Task: estimate the r²SCAN+D3(BJ) result for a free-standing 2D crystal of Ni2SnTe2 (two layers, turned 180°, Te over Sn).
Answer: unit-cell edge length a 3.831 Å, average nearest-neighbor distance 2.544 Å, thickness between the outermost atoms 13.19 Å and center-to-center interlayer distance 8.002 Å